Calculated properties

TlInF6 in R-3 | r2SCAN, without spin-orbit coupling | electron effective mass m*: 0.55 m0
ZnIn2SiN4 in Pc | r2SCAN, without spin-orbit coupling, over all directions | electron effective mass m*: 0.19 m0
BeGa2S4 in I-4 | r2SCAN+rVV10, without spin-orbit coupling, over all directions | electron effective mass m*: 0.70 m0
SrCdO2 in Fd-3m | HSE06 with spin-orbit coupling where it matters, over all directions | electron effective mass m*: 0.30 m0
ordered Mg0.2Zn0.8O in I4/m | r2SCAN, without spin-orbit coupling, over all directions | electron effective mass m*: 0.26 m0
Ga2Ge2O7 in C2/m | r2SCAN, without spin-orbit coupling, over all directions | electron effective mass m*: 0.29 m0
PtGeS in P213 | HSE06 with spin-orbit coupling where it matters, over all directions | electron effective mass m*: 1.94 m0
CaPbSe2 in I41/amd, carriers: both | HSE06 with spin-orbit coupling where it matters | electron effective mass m*: 0.23 m0